Compound; Space group; Case; Theory; Result
In3Se2S2; C2/m; -1.5% biaxial strain in the (001) plane; r2SCAN meta-GGA; "longest In bond length in the first coordination shell 2.829 Å; out-of-plane strain normal to (001) 1.059 %"
InPt2Zn; #25; biaxial ε∥ = -0.5%, (010) plane; r2SCAN meta-GGA; "longest In bond length in the first coordination shell 3.081 Å; out-of-plane strain normal to (010) 0.547 %"
ordered In0.5Ga0.5P; #65; at 6 gigapascals; r2SCAN meta-GGA; "longest In bond length in the first coordination shell 2.526 Å; dilatation ΔV/V -7.056 %"
indium(III) antimonide-IV; #63; -1.2% uniaxial strain parallel to [001]; GGA-PBEsol; "longest In bond length in the first coordination shell 3.458 Å; average transverse strain 0.246 %"
CdGaInSe2Te2; #5; +2.4% uniaxial strain parallel to [001]; r2SCAN meta-GGA; "longest In bond length in the first coordination shell 2.805 Å; average transverse strain -0.784 %"
AuInPd4; #12; at 9 gigapascals; r2SCAN meta-GGA; "longest In bond length in the first coordination shell 2.830 Å; dilatation ΔV/V -4.735 %"
Ga2InAsSb2; Imm2; -; r2SCAN meta-GGA; longest In bond length in the first coordination shell 2.790 Å
Hf3InTi; #44; +1% uniaxial strain parallel to [100]; r2SCAN meta-GGA; "longest In bond length in the first coordination shell 3.293 Å; average transverse strain -0.433 %"
In3GaSbAs3; Amm2; -; r2SCAN meta-GGA; longest In bond length in the first coordination shell 2.802 Å
InGa3AlAs2Sb3; Cm; at 1.5 GPa; HSE06 hybrid DFT; "longest In bond length in the first coordination shell 2.772 Å; dilatation ΔV/V -2.444 %"
InN4ScY2; #65; -; r2SCAN meta-GGA; longest In bond length in the first coordination shell 2.487 Å
BiIn2SbTe6; #6; biaxial ε∥ = -1.5%, (001) plane; r2SCAN+D3(BJ); "longest In bond length in the first coordination shell 3.120 Å; out-of-plane strain normal to (001) 1.577 %"
AlAs4In4P; #44; at 3 gigapascals; HSE06 hybrid DFT; "longest In bond length in the first coordination shell 2.599 Å; dilatation ΔV/V -4.202 %"
Br3Cl2In2Tl3; #8; biaxial ε∥ = -2.4%, (001) plane; HSE06 hybrid DFT; "longest In bond length in the first coordination shell 3.390 Å; out-of-plane strain normal to (001) 2.638 %"
Al2InN4Sc; #10; biaxial ε∥ = +1%, (001) plane; r2SCAN meta-GGA; "longest In bond length in the first coordination shell 2.278 Å; out-of-plane strain normal to (001) -0.347 %"
orthorhombic perovskite bismuth indate; #33; biaxial ε∥ = -1.2%, (001) plane; r2SCAN meta-GGA; "longest In bond length in the first coordination shell 2.348 Å; out-of-plane strain normal to (001) 1.875 %"